According to HSE06 hybrid DFT, Mg on Ga's site with added H near the interface of amorphous HfO2 on amorphous InGa3Zn2O8 (2.9 Å into the amorphous InGa3Zn2O8 from interface 1) (remark: one site in one model; its depth differs with its charge; not checked against measurements) has a binding energy (positive if bound) relative to a free H atom (charge +1 before and after) of 4.43 eV and a binding energy (positive if bound) relative to a free H atom (Fermi level at the VBM of amorphous InGa3Zn2O8) of 5.81 eV.

At the HSE06 hybrid DFT level, C substituting for O, with H added, near the a-SiO2/a-InGaZnO4 interface (1.2 Å from interface 1 on the amorphous SiO2 side) (remark: one site in one model; a nearby site is lower; a lower state of another sort isn't counted; includes a wider rearrangement of the stack; the passivant doesn't stay bonded at the defect; not checked against measurements) shows a binding energy (positive if bound) relative to a free H atom (charge +3 before and after) of 4.11 eV.

At the r2SCAN meta-GGA level, substitutional As on the Si sublattice with added H, near the interface of HfO2/SiO2 on Si0.75Ge0.25(001) with the in-plane lattice constant of Si (3.1 Å below interface 1 on the Si0.75Ge0.25 side, top SiO2/Si0.75Ge0.25(001) interface) (remark: one site in one model; the passivant doesn't stay bonded at the defect; not checked against measurements) shows a binding energy (positive if bound) relative to a free H atom (Fermi level at the VBM of Si0.75Ge0.25) of 1.31 eV, a binding energy (positive if bound) relative to a free H atom (Fermi level at mid-gap of Si0.75Ge0.25) of 1.60 eV and a binding energy (positive if bound) relative to a free H atom (Fermi level at the CBM of Si0.75Ge0.25) of 1.88 eV.

At the HSE06 hybrid DFT level, Mg on Ga's site with added H near the interface of Si3N4 on the polar faces of GaN (interface 1 (Si3N4 on Ga-polar GaN(0001)), 5.9 Å into the GaN) (remark: one site in one model; not checked against measurements) shows a binding energy (positive if bound) relative to a free H atom (Fermi level at the VBM of GaN) of 3.95 eV, a binding energy (positive if bound) relative to a free H atom (Fermi level at mid-gap of GaN) of 2.34 eV and a binding energy (positive if bound) relative to a free H atom (Fermi level at the CBM of GaN) of 0.74 eV.

At the r2SCAN meta-GGA level, oxygen-vacancy–hydrogen complex near the interface of an amorphous HfO2 film on amorphous SiO2 (0.8 Å from interface 1 on the amorphous SiO2 side) (remark: one site in one model; a nearby site is lower; a lower state of another sort isn't counted; the passivant doesn't stay bonded at the defect; not checked against measurements) shows a binding energy (positive if bound) relative to a free H atom (Fermi level at the VBM of amorphous HfO2) of 4.13 eV.

According to HSE06 hybrid DFT, N substituting for O, with H added, near the a-HfO2/a-In2O3 interface (0.6 Å from interface 1 on the amorphous In2O3 side) (remark: one site in one model; includes a wider rearrangement of the stack; the passivant doesn't stay bonded at the defect; its depth differs with its charge; not checked against measurements) has a binding energy (positive if bound) relative to a free H atom (charge +1 before and after) of 4.01 eV.

According to HSE06 hybrid DFT, an In dangling bond (backed by two P and one O) with added H near the interface of Al2O3 on In-terminated InP(001) (0.3 Å into the InP from interface 2, the lower cation-terminated (001) face of InP against Al2O3) (remark: one site in one model; the defect moves or rebonds away from this site; a lower structure may be missing; a form with H as a separate proton is probably lower; not checked against measurements) has a binding energy (positive if bound) relative to a free H atom (Fermi level at the VBM of InP) of 1.02 eV.

According to r2SCAN meta-GGA, a •N≡Si2Ga dangling bond with an added H, near the interface of Si3N4 on polar-face Al0.25Ga0.75N (1.1 Å deep in a-Si3N4 beyond interface no. 1 (metal-polar Al0.25Ga0.75N(0001))) (remark: one site in one model; a lower structure may be missing; not checked against measurements) has a binding energy (positive if bound) relative to a free H atom (charge 0 before and after) of 4.03 eV, a binding energy (positive if bound) relative to a free H atom (Fermi level at mid-gap of Al0.25Ga0.75N) of 3.92 eV and a binding energy (positive if bound) relative to a free H atom (Fermi level at the CBM of Al0.25Ga0.75N) of 2.47 eV.

According to HSE06 hybrid DFT, W on Ga's site with added H near the interface of amorphous Al2O3 on β-Ga2O3(-201) (depth 0.3 Å in β-Ga2O3 (from interface 1)) (remark: one site in one model; not checked against measurements) has a binding energy (positive if bound) relative to a free H atom (charge +1 before and after) of 2.08 eV, a binding energy (positive if bound) relative to a free H atom (charge 0 before and after) of 2.94 eV and a binding energy (positive if bound) relative to a free H atom (Fermi level at the CBM of β-Ga2O3) of 2.43 eV.

At the r2SCAN meta-GGA level, the N_Si–H complex near the Si(001)/HfO2 interface (8.2 Å inside the Si from interface 2, where its bottom (001) surface meets HfO2) (remark: one site in one model; not checked against measurements) shows a binding energy (positive if bound) relative to a free H atom (charge +1 before and after) of 2.34 eV.

At the HISS level, N substituting for O, with H added, near the a-Al2O3/a-InGaZn4O7 interface (2.2 Å from interface 1 on the amorphous InGaZn4O7 side) (remark: one site in one model; includes a wider rearrangement of the stack; the passivant doesn't stay bonded at the defect; its depth differs with its charge; not checked against measurements) shows a binding energy (positive if bound) relative to a free H atom (charge +5 before and after) of 4.02 eV, a binding energy (positive if bound) relative to a free H atom (charge +2 before and after) of 3.25 eV and a binding energy (positive if bound) relative to a free H atom (Fermi level at mid-gap of amorphous InGaZn4O7) of 3.78 eV.

According to HISS, a V_O–H complex near the Si(001)/SiO2 interface (in the silicon, 0.3 Å away from interface 1) (remark: one site in one model; its depth differs with its charge; not checked against measurements) has a binding energy (positive if bound) relative to a free H atom (charge 0 before and after) of 1.24 eV.

According to r2SCAN meta-GGA, Si on Ga's site with added H near the interface of Al2O3 on Al0.25Ga0.75N(0001) (interface 1 (Al2O3 on Ga-polar Al0.25Ga0.75N(0001)), 3.4 Å into the Al0.25Ga0.75N) (remark: one site in one model; the passivant doesn't stay bonded at the defect; not checked against measurements) has a binding energy (positive if bound) relative to a free H atom (charge +1 before and after) of 0.13 eV, a binding energy (positive if bound) relative to a free H atom (Fermi level at the VBM of Al0.25Ga0.75N) of 2.47 eV and a binding energy (positive if bound) relative to a free H atom (Fermi level at mid-gap of Al0.25Ga0.75N) of 1.02 eV.

At the HSE06 hybrid DFT level, oxygen-vacancy–hydrogen complex near the interface of an amorphous HfO2 film on amorphous InGaZnO4 (2.0 Å from interface 2 on the amorphous InGaZnO4 side) (remark: one site in one model; a nearby site is lower; a lower state of another sort isn't counted; a lower structure may be missing; the passivant doesn't stay bonded at the defect; its depth differs with its charge; not checked against measurements) shows a binding energy (positive if bound) relative to a free H atom (charge +2 before and after) of 2.02 eV.

According to HISS, C substituting for O, with H added, near the a-Al2O3/a-InGa3Zn2O8 interface (1.8 Å from interface 1 on the amorphous InGa3Zn2O8 side) (remark: one site in one model; includes a wider rearrangement of the stack; an unsure charge correction; its depth differs with its charge; the passivant doesn't stay bonded at the defect; not checked against measurements) has a binding energy (positive if bound) relative to a free H atom (Fermi level at the VBM of amorphous InGa3Zn2O8) of 5.44 eV and a binding energy (positive if bound) relative to a free H atom (Fermi level at mid-gap of amorphous InGa3Zn2O8) of 3.54 eV.

At the r2SCAN meta-GGA level, N substituting for O, with H added, near the a-Al2O3/a-InGaZnO4 interface (0.6 Å from interface 2 on the amorphous InGaZnO4 side) (remark: one site in one model; includes a wider rearrangement of the stack; an unsure charge correction; its depth differs with its charge; not checked against measurements) shows a binding energy (positive if bound) relative to a free H atom (Fermi level at mid-gap of amorphous InGaZnO4) of 3.95 eV.